Calculated properties

compound & space group & system & functional & volume [Å³/atom] \\
\hline
AlCoSi & P2_1/m, #11 & at 9 GPa & MACE-MPA-0 (machine-learned potential) & 13.0 \\
Hg7SeTe6 & R3m, #160 & - & LDA & 33.1 \\